Simulation summary

Q: What does r²SCAN give for a (110) film of CuAu5Sn4 (about 12 Å thick) (remark: doubtful)?
A: The density of states within about 0.2 eV of the Fermi energy is 0.339 states/eV per atom.